Calculated properties

Q: What does r2SCAN+rVV10 give for an unsupported 8-cation-layer Hf0.5Zr0.5O2 (001) slab cleaved from the tetragonal P42/nmc phase (indexed on a 3.6 × 3.6 × 5.2 Å cell, Hf and Zr in alternate planes, in-plane lattice relaxed, with areas as cut, bare) (remark: not checked against measurements; the film left that phase as it relaxed, and what it became depends on the search)?
A: The layer-averaged cation Bader charge (cation layer 1 from the surface, mean of top and bottom) is 2.61 e, the layer-averaged cation Bader charge (cation layer 2 from the surface, mean of top and bottom) is 2.65 e, the layer-averaged cation Bader charge (cation layer 3 from the surface, mean of top and bottom) is 2.66 e and the layer-averaged cation Bader charge (cation layer 4 from the surface, mean of top and bottom) is 2.66 e.

Task: estimate the r2SCAN+rVV10 result for an isolated slab with 8 metal-atom layers built from bulk ferroelectric Pca21 ZrO2 in the (100) orientation (polar axis c, with 2 × (O replaced by 2 F) on each face per 26 Å² cell) (remark: not checked against measurements).
Answer: layer-averaged cation Bader charge (cation layer 1 from the surface, mean of top and bottom) 2.77 e, layer-averaged cation Bader charge (cation layer 2 from the surface, mean of top and bottom) 2.68 e, layer-averaged cation Bader charge (cation layer 3 from the surface, mean of top and bottom) 2.68 e and layer-averaged cation Bader charge (cation layer 4 from the surface, mean of top and bottom) 2.68 e

Task: estimate the r2SCAN+rVV10 result for an isolated slab with 6 metal-atom layers built from bulk ferroelectric Pca21 HfO2 in the (010) orientation (polar axis c, with 2 HCl taken up on each face per 26 Å² cell) (remark: not checked against measurements).
Answer: layer-averaged cation Bader charge (cation layer 1 from the surface, mean of top and bottom) 2.62 e, layer-averaged cation Bader charge (cation layer 2 from the surface, mean of top and bottom) 2.66 e and layer-averaged cation Bader charge (cation layer 3 from the surface, mean of top and bottom) 2.66 e